DFT results

When amorphous Hf95Al5 oxynitride with 14% N is calculated with r2SCAN+rVV10 (remark: a learned potential made the glass), the Born effective charge averaged over Al atoms is 3.08 e, the Born effective charge averaged over Hf atoms is 4.95 e, the Born effective charge averaged over N atoms is -3.11 e and the Born effective charge averaged over O atoms is -2.56 e.

We ran r2SCAN+rVV10 on amorphous Sn64Ga27Mg9 oxide (remark: a learned potential made the glass) and found that its Born effective charge averaged over Ga atoms is 3.08 e, its Born effective charge averaged over Mg atoms is 2.21 e, its Born effective charge averaged over O atoms is -2.04 e and its Born effective charge averaged over Sn atoms is 4.05 e.

We ran r2SCAN+rVV10 on melt-quenched amorphous (In2O3)0.379(ZnO)0.331(ZrO2)0.29 (remark: a learned potential made the glass) and found that its Born effective charge averaged over In atoms is 3.27 e, its Born effective charge averaged over O atoms is -2.27 e, its Born effective charge averaged over Zn atoms is 2.15 e and its Born effective charge averaged over Zr atoms is 4.95 e.

We ran r2SCAN+rVV10 on melt-quenched amorphous (HfO2)0.79(SiO2)0.092(ZrO2)0.092(Ta2O5)0.026 (remark: a learned potential made the glass) and found that its Born effective charge averaged over Hf atoms is 5.03 e, its Born effective charge averaged over O atoms is -2.45 e, its Born effective charge averaged over Si atoms is 3.57 e, its Born effective charge averaged over Ta atoms is 5.67 e and its Born effective charge averaged over Zr atoms is 5.17 e.

When melt-quenched amorphous Si44H35C21 (1.864 g/cc) is calculated with r2SCAN+rVV10 (remark: a learned potential made the glass; the alloy has partly unmixed), the Born effective charge averaged over C atoms is -2.40 e, the Born effective charge averaged over H atoms is -0.48 e and the Born effective charge averaged over Si atoms is 1.53 e.

We ran r2SCAN+rVV10 on melt-quenched amorphous Si65H19N16 (2.004 g/cc) (remark: a learned potential made the glass) and found that its Born effective charge averaged over H atoms is -0.45 e, its Born effective charge averaged over N atoms is -2.98 e and its Born effective charge averaged over Si atoms is 0.87 e.

When amorphous Si89La11 oxynitride with 21% N is calculated with r2SCAN+rVV10 (remark: a learned potential made the glass), the Born effective charge averaged over La atoms is 3.84 e, the Born effective charge averaged over N atoms is -2.11 e, the Born effective charge averaged over O atoms is -1.80 e and the Born effective charge averaged over Si atoms is 3.22 e.

When melt-quenched amorphous (SiO2)0.84(BaO)0.16 is calculated with r2SCAN+rVV10 (remark: a learned potential made the glass), the Born effective charge averaged over Ba atoms is 2.56 e, the Born effective charge averaged over O atoms is -1.68 e and the Born effective charge averaged over Si atoms is 3.19 e.

When melt-quenched amorphous (ZrO2)0.454(HfO2)0.258(TiO2)0.258(Ta2O5)0.031 is calculated with r2SCAN+rVV10 (remark: a learned potential made the glass), the Born effective charge averaged over Hf atoms is 5.16 e, the Born effective charge averaged over O atoms is -2.56 e, the Born effective charge averaged over Ta atoms is 6.05 e, the Born effective charge averaged over Ti atoms is 4.87 e and the Born effective charge averaged over Zr atoms is 5.29 e.

We ran r2SCAN+rVV10 on melt-quenched amorphous (HfO2)0.765(Ta2O5)0.235 (remark: a learned potential made the glass) and found that its Born effective charge averaged over Hf atoms is 5.15 e, its Born effective charge averaged over O atoms is -2.46 e and its Born effective charge averaged over Ta atoms is 5.74 e.

When melt-quenched amorphous (SiO2)0.59(MgO)0.317(La2O3)0.06(K2O)0.033 is calculated with r2SCAN+rVV10 (remark: a learned potential made the glass), the Born effective charge averaged over K atoms is 1.20 e, the Born effective charge averaged over La atoms is 3.86 e, the Born effective charge averaged over Mg atoms is 2.02 e, the Born effective charge averaged over O atoms is -1.75 e and the Born effective charge averaged over Si atoms is 3.08 e.

When amorphous Sn34Al32In20Ga14 oxide is calculated with r2SCAN+rVV10 (remark: a learned potential made the glass), the Born effective charge averaged over Al atoms is 2.92 e, the Born effective charge averaged over Ga atoms is 2.96 e, the Born effective charge averaged over In atoms is 3.28 e, the Born effective charge averaged over O atoms is -2.01 e and the Born effective charge averaged over Sn atoms is 4.00 e.

When amorphous Si69P16B15 oxide is calculated with r2SCAN+rVV10 (remark: a learned potential made the glass; the cells have voids), the Born effective charge averaged over B atoms is 2.24 e, the Born effective charge averaged over O atoms is -1.56 e, the Born effective charge averaged over P atoms is 3.40 e and the Born effective charge averaged over Si atoms is 3.25 e.

We ran r2SCAN+rVV10 on melt-quenched amorphous (SiO2)0.667(B2O3)0.2(P2O5)0.133 (remark: a learned potential made the glass) and found that its Born effective charge averaged over B atoms is 2.32 e, its Born effective charge averaged over O atoms is -1.56 e, its Born effective charge averaged over P atoms is 3.44 e and its Born effective charge averaged over Si atoms is 3.31 e.

We ran r2SCAN+rVV10 on amorphous Si33Ge32Te35 (remark: a learned potential made the glass) and found that its Born effective charge averaged over Ge atoms is 0.79 e, its Born effective charge averaged over Si atoms is 0.65 e and its Born effective charge averaged over Te atoms is -1.37 e.

When melt-quenched amorphous In2O3–SnO2–Ga2O3 (69.9 mol% In2O3, 23 mol% SnO2, 7.1 mol% Ga2O3) is calculated with r2SCAN+rVV10 (remark: a learned potential made the glass), the Born effective charge averaged over Ga atoms is 2.98 e, the Born effective charge averaged over In atoms is 3.28 e, the Born effective charge averaged over O atoms is -2.14 e and the Born effective charge averaged over Sn atoms is 4.03 e.

When melt-quenched amorphous (SiO2)0.667(K2O)0.2(P2O5)0.08(Na2O)0.053 is calculated with r2SCAN+rVV10 (remark: a learned potential made the glass), the Born effective charge averaged over K atoms is 1.17 e, the Born effective charge averaged over Na atoms is 1.08 e, the Born effective charge averaged over O atoms is -1.56 e, the Born effective charge averaged over P atoms is 3.13 e and the Born effective charge averaged over Si atoms is 3.00 e.

We ran r2SCAN+rVV10 on melt-quenched amorphous (SiO2)0.571(Li2O)0.143(SrO)0.286 (remark: a learned potential made the glass) and found that its Born effective charge averaged over Li atoms is 1.04 e, its Born effective charge averaged over O atoms is -1.72 e, its Born effective charge averaged over Si atoms is 3.00 e and its Born effective charge averaged over Sr atoms is 2.41 e.

When melt-quenched amorphous (HfO2)0.947(La2O3)0.053 is calculated with r2SCAN+rVV10 (remark: a learned potential made the glass), the Born effective charge averaged over Hf atoms is 4.96 e, the Born effective charge averaged over La atoms is 4.29 e and the Born effective charge averaged over O atoms is -2.50 e.

We ran r2SCAN+rVV10 on amorphous Ge30Sb21S49 (remark: a learned potential made the glass) and found that its Born effective charge averaged over Ge atoms is 2.30 e, its Born effective charge averaged over S atoms is -2.06 e and its Born effective charge averaged over Sb atoms is 1.52 e.

When amorphous Hf57Al43 oxynitride with 22% N is calculated with r2SCAN+rVV10 (remark: a learned potential made the glass), the Born effective charge averaged over Al atoms is 2.90 e, the Born effective charge averaged over Hf atoms is 4.74 e, the Born effective charge averaged over N atoms is -2.86 e and the Born effective charge averaged over O atoms is -2.35 e.

We ran r2SCAN+rVV10 on melt-quenched amorphous N39H31Si30 (2.412 g/cc) (remark: a learned potential made the glass) and found that its Born effective charge averaged over H atoms is -0.02 e, its Born effective charge averaged over N atoms is -2.22 e and its Born effective charge averaged over Si atoms is 2.90 e.

When melt-quenched amorphous (HfO2)0.565(WO3)0.305(La2O3)0.13 is calculated with r2SCAN+rVV10 (remark: a learned potential made the glass), the Born effective charge averaged over Hf atoms is 5.00 e, the Born effective charge averaged over La atoms is 4.43 e, the Born effective charge averaged over O atoms is -2.33 e and the Born effective charge averaged over W atoms is 5.62 e.

When melt-quenched amorphous Si0.89Al0.11O0.669N0.851 is calculated with r2SCAN+rVV10 (remark: a learned potential made the glass), the Born effective charge averaged over Al atoms is 2.77 e, the Born effective charge averaged over N atoms is -2.26 e, the Born effective charge averaged over O atoms is -1.91 e and the Born effective charge averaged over Si atoms is 3.25 e.

When melt-quenched amorphous (In2O3)0.212(SnO2)0.424(MgO)0.364 is calculated with r2SCAN+rVV10 (remark: a learned potential made the glass), the Born effective charge averaged over In atoms is 3.23 e, the Born effective charge averaged over Mg atoms is 2.09 e, the Born effective charge averaged over O atoms is -2.06 e and the Born effective charge averaged over Sn atoms is 3.91 e.

We ran r2SCAN+rVV10 on amorphous Sb22Ge20Se58 (remark: a learned potential made the glass) and found that its Born effective charge averaged over Ge atoms is 2.42 e, its Born effective charge averaged over Sb atoms is 2.56 e and its Born effective charge averaged over Se atoms is -1.80 e.

When melt-quenched amorphous (SiO2)0.788(Y2O3)0.145(Al2O3)0.067 is calculated with r2SCAN+rVV10 (remark: a learned potential made the glass), the Born effective charge averaged over Al atoms is 2.79 e, the Born effective charge averaged over O atoms is -1.79 e, the Born effective charge averaged over Si atoms is 3.23 e and the Born effective charge averaged over Y atoms is 3.57 e.

We ran r2SCAN+rVV10 on melt-quenched amorphous 54.8PbO·18.3Bi2O3·9.1Al2O3·17.8SiO2 (remark: a learned potential made the glass) and found that its Born effective charge averaged over Al atoms is 2.82 e, its Born effective charge averaged over Bi atoms is 3.63 e, its Born effective charge averaged over O atoms is -2.32 e, its Born effective charge averaged over Pb atoms is 2.88 e and its Born effective charge averaged over Si atoms is 3.26 e.

When amorphous Ti80Nb20 oxide is calculated with r2SCAN+rVV10 (remark: a learned potential made the glass), the Born effective charge averaged over Nb atoms is 6.43 e, the Born effective charge averaged over O atoms is -2.71 e and the Born effective charge averaged over Ti atoms is 5.42 e.

We ran r2SCAN+rVV10 on melt-quenched amorphous B52H23N15Si10 (2.345 g/cc) (remark: a learned potential made the glass) and found that its Born effective charge averaged over B atoms is 0.30 e, its Born effective charge averaged over H atoms is -0.25 e, its Born effective charge averaged over N atoms is -2.60 e and its Born effective charge averaged over Si atoms is 2.92 e.

We ran r2SCAN+rVV10 on melt-quenched amorphous (Ta2O5)0.509(Nb2O5)0.246(HfO2)0.246 (remark: a learned potential made the glass) and found that its Born effective charge averaged over Hf atoms is 5.54 e, its Born effective charge averaged over Nb atoms is 6.10 e, its Born effective charge averaged over O atoms is -2.50 e and its Born effective charge averaged over Ta atoms is 6.16 e.

When melt-quenched amorphous (ZrO2)0.675(Ta2O5)0.225(Al2O3)0.099 is calculated with r2SCAN+rVV10 (remark: a learned potential made the glass), the Born effective charge averaged over Al atoms is 3.15 e, the Born effective charge averaged over O atoms is -2.44 e, the Born effective charge averaged over Ta atoms is 5.82 e and the Born effective charge averaged over Zr atoms is 5.19 e.